At the HSE06 ΔSCF on r2SCAN+rVV10 geometries level, an N atom (in a molecule with no bond to the surface; bonded to 2 C and Hf; accepting an H bond from O; one of 3 alike) of intact adsorbed HfCp(NMe2)3 on (101)-oriented α-cristobalite SiO2 with a single-silanol surface concentration of 4.9 × 10¹⁴ cm⁻² (adsorbate coverage of 0.61 per nm²) (remark: not checked against measurements) shows a N 1s binding energy shift vs. N bound to 2 C and Hf in HfCp(NMe2)3 vapor of 0.95 eV.

At the r2SCAN ΔSCF level, substitutional Sn on the Si site (SnSi) in beta-Si3N4 (charge -2, atom: N with 2 Si at 1.62 Å, 1.8 Å from the defect) (remark: such values missed their lab check) shows a N 1s core-level shift relative to the same site in the perfect crystal of -3.52 eV, a ΔE_B(N 1s) relative to the perfect-crystal N site average of -3.82 eV, an initial-state component of the nitrogen 1s XPS chemical shift, referenced to the same crystallographic site in the defect-free host of -3.36 eV and a core-hole screening component of the nitrogen 1s XPS chemical shift vs. the same crystallographic site in the defect-free crystal of -0.16 eV.